First-principles data

At the LAK on r²SCAN geometries level, an O atom (neighbours Ga at 1.85 Å (which has 4 O), Zn at 2.07 Å (4 O), In at 2.12 Å (4 O), Zn at 2.38 Å (5 O); 2.14 Å from the defect) at an O vacancy (charge +1; the missing O was bonded to 2 In, 1 Ga and 1 Zn; nearest metals In at 2.1 Å, In at 2.2 Å, Ga at 2.4 Å, Zn at 2.5 Å and In at 3.2 Å) in amorphous InGaZnO4 (remark: a learned potential made the glass; this form is never the stable one in HSE06) shows a local s spin magnetization inside the PAW sphere of 0.007 electrons and a p-orbital spin population in the atom's PAW sphere of 0.068 electrons.